cubic LuH2(111) slab, 14.5 Å slab by revPBE+D3(BJ) → density of states N(E) averaged over approximately E_F ± 0.2 eV 0.160 states/eV per atom
Pd2Pt2GeSi3 (Pm) by DFT (r2SCAN) → theoretical energy gap 0.00 eV